First-principles data

Q: What does HISS give for Ge dangling bond with two Ge and one O back bonds near the Ge(001)/GeO2 interface (0.8 Å into the Ge from interface 1) (remark: one site in one model; shallow levels aren't counted)?
A: The thermodynamically stable charge state with the Fermi level at the Ge valence band maximum is 1 e and the thermodynamically stable charge state for E_F at the Ge CBM is -1 e.